Computed values

Compound; Symmetry; Case; Method; Remark; Surface energy σ [J/m²]
CdSnWO₆ (1 0 0) surface; P4₂nm; 7.3 Å thick film; hybrid DFT (HSE06); -; 0.81
CaSc₄Ni₅ (1 1 0) surface; P4/mmm; 9.0 Å thick film; DFT (r2SCAN); -; 1.27
Zr₂Nb₂C₃ (0 0 1) surface; C2/m; 10.7 Å thick film; DFT (r2SCAN); -; 2.31
KLiBr₂ (0 1 0) surface; Cmcm; 7.2 Å thick film; PET-MAD-S 1.6 (machine-learned potential); -; 0.24
Au₅Cu₄Ge (1 1 0) surface; P4/mmm; 8.8 Å thick film; hybrid DFT (HSE06); doubtful: it includes the strain energy of another functional's geometry; 0.92
Heusler GdCu₂In (1 1 0) surface; -; 7.0 Å thick film; DFT (r2SCAN); doubtful: it includes the strain energy of another functional's geometry; 1.23
In₄GaP₄As (1 0 0) surface; I4̄m2; 8.2 Å thick film; DFT-PBEsol; -; 0.66
Zr₂Si (101̄0) surface; P6̄2m; 19.0 Å thick film; HSEsol; doubtful: it includes the strain energy of another functional's geometry; 2.25
Rb₂Cu₂HfTe₄ (1 1 0) surface; C2/m; 11.9 Å thick film; DFT-PBEsol; -; 0.30
MgY₂Cu₂ (1 0 0) surface; P4/mbm; 7.6 Å thick film; SCAN+rVV10; doubtful: it includes the strain energy of another functional's geometry; 1.44
KNaGdTaO₅ (1 0 0) surface; P4/nmm; 8.5 Å thick film; HISS; doubtful: it includes the strain energy of another functional's geometry; 0.79
Pd₃As₂ (0 1 0) surface; Ibam; 20.5 Å thick film; DFT-PBEsol; -; 0.76